DFT results

r2SCAN gives Li₂NiP₂ (P2₁/c) a net moment of 0.00 μB per atom. r²SCAN+rVV10 gives infinite-layer CaCuO₂ a net moment of 0.00 μB per atom. r2SCAN gives CsYZnTe₃ (Cmcm) a net moment of 0.00 μB per atom. HSE06 gives Li₂CuBN₂ (I4/mmm) a net moment of 0.00 μB per atom. r2SCAN gives low-cristobalite gallium(III) phosphate a net moment of 0.00 μB per atom. r2SCAN gives CsYBeTe3 (Cmcm) a net moment of 0.00 μB per atom. r²SCAN+rVV10 predicts that Y₆C₃I₇ (Cm) has a net moment of 0.00 μB per atom. PBEsol gives RhSiP (F-43m) a net moment of 0.00 μB per atom.